Computed values

CdAl4As4Se in R3m, #160, Co_{Al}, Wyckoff position 3a (0, 0, 0.4); HSE06; trap level Et − Ev (+/0) 0.03 eV; trap depth Ec − Et (+/0) 2.21 eV; trap level Et − Ev (0/-) 0.56 eV; trap depth Ec − Et (0/-) 1.68 eV